Computed values

manganese dichloride in P$\bar{3}$m1 by LDA+U (remark: not the ground state) => largest spin moment on one atom 4.598 μB
Mo$_{4}$S$_{5}$Se$_{3}$ in Pm by GFN1-xTB (tight binding) => hole mass (harmonic mean over directions) 1.713 m_e